harmonic transition-state theory on r²SCAN+rVV10//rev-vdW-DF2 gives the reaction SiICH3* → SiCH3* + I* on Si-terminated tetragonal MoSi2(112) (remark: the same calculation in rev-vdW-DF2 missed its lab check on barriers; the surface itself rearranges; the saddle is mainly another motion than the bond's breaking) a log10 of the reverse rate constant in s⁻¹ at 300 °C, per site at unit coverages of 7.1.